According to r2SCAN+rVV10, oxygen vacancy (V_O) close to the interface between amorphous SiO2 and amorphous InGaZnO4 (model 2) (5.4 Å into the amorphous SiO2 from interface 1, total charge 0, reaction: Si-Si + a free H atom → Si• + H-Si, or a bridge of H) (remark: one path at one site in one model; a doubtful saddle; no saddle lies above both ends; not checked against measurements) has an energy of the transition state relative to the neutral site alone and a free H atom of -0.05 eV.
At the RPBE level, a regular Si-O bond near the interface of amorphous HfO2 on amorphous SiO2 (1.3 Å into the amorphous SiO2 from interface 1, total charge 0, reaction: Si-O + a free H atom → Si• + H-O) (remark: one path at one site in one model; the bonds that change differ from those named; the path may cross electronic states; an end point may not be fully relaxed; more than one step, with one saddle converged; not checked against measurements) shows an energy of the transition state relative to the neutral site alone and a free H atom of 1.95 eV.